{"compound": "tetragonal Ag₂TeI₄", "space_group": "I4/m, tetragonal", "system": "(100) slab, 12.0 Å thick film", "method": "WC", "CBM depth below vacuum [eV]": 5.11}
{"compound": "monoclinic LaThPt₄Si₄", "space_group": "C2/m, monoclinic", "method": "r²SCAN", "a-axis length [angstrom]": 6.006, "b-axis lattice constant [angstrom]": 9.916, "unit-cell edge length c [angstrom]": 6.089}
{"compound": "LaNiRuGe2", "space_group": "I-4m2", "system": "neutral La-on-Ru antisite, 25-atom cell", "method": "HSE06", "density of states N(E) averaged over approximately E_F ± 0.4 eV [states/eV per atom]": 0.327}
{"compound": "tetragonal Hf₃CN₂", "space_group": "P4/mmm, tetragonal", "system": "neutral nitrogen vacancy defect (site 2 of 3), supercell size: 48 atoms", "method": "r2SCAN+SOC", "density of states N(E) averaged over approximately E_F ± 0.4 eV [states/eV per atom]": 0.244}
{"compound": "W", "space_group": "Pm-3n", "system": "Pd substituting for W (12-fold site), 1 in 32", "method": "r²SCAN", "energy of substitution [eV]": 0.45}
{"compound": "orthorhombic Hg₃Zn₃Se₂Te₄", "space_group": "Pmm2, orthorhombic", "system": "neutral zinc antisite on the mercury site (site 2 of 3), supercell size: 24 atoms", "method": "r²SCAN", "computed largest gap near E_F [eV]": 0.370, "computed energy of the lowest unoccupied state relative to the highest occupied state [eV]": 0.370}
{"compound": "Hg3ZnSe2Te2", "space_group": "R3m", "system": "(11-20) surface, 8.8 Å film", "method": "r²SCAN", "ionisation energy [eV]": 5.40}
{"compound": "monoclinic Ca₂Pt₂In", "space_group": "C2/c, monoclinic", "system": "(010) slab, 5.6 Å thick film", "method": "HSE06", "vacuum work function [eV]": 3.30}
{"compound": "LaScNiS3", "space_group": "P21/m", "system": "Se substituting for S (4-fold site), 1 in 12", "method": "r2SCAN+rVV10", "energy of substitution [eV]": 0.54}
{"compound": "Nb2Rh2InSb", "space_group": "I-42d", "method": "WC", "remark": "doubtful: the gap is so narrow that the bands may be inverted", "electron band mass [mₑ]": 0.18}
{"compound": "D019 Fe₃Ga", "system": "(10-10) slab, 4.4 Å thick film", "method": "PBEsol", "net spin moment [μB/atom]": 1.69}
{"compound": "SnGe2", "space_group": "Cmcm", "system": "(001) surface, 3.4 Å film, hydrogen-capped", "method": "r2SCAN+SOC", "computed E_gap [eV]": 0.28}
{"compound": "NbCo3Ni3Al", "space_group": "Amm2", "method": "r²SCAN", "density of states N(E) averaged over approximately E_F ± 0.4 eV [states/eV per atom]": 0.706, "electron spin polarization in an energy window around E_F [%]": -43.62, "largest on-site spin moment [μB]": 1.440}
{"compound": "trigonal YScPd₂Ga₂", "space_group": "P-3m1, trigonal", "system": "(11-20) slab, 8.8 Å thick film", "method": "vdW-DF3-opt1", "vacuum work function [eV]": 4.23}
{"compound": "orthorhombic BaPd₂PSb", "space_group": "Fmmm, orthorhombic", "system": "arsenic atom occupying a phosphorus lattice site, sublattice concentration 1/6", "method": "PBEsol", "density of states N(E) averaged over approximately E_F ± 0.4 eV [states/eV per atom]": 0.440}
{"compound": "tetragonal NbPd₅Al", "space_group": "P4/mmm, tetragonal", "system": "zinc atom occupying a palladium lattice site (11-fold site), sublattice concentration 1/20", "method": "r²SCAN", "energy of substitution [eV]": 1.70}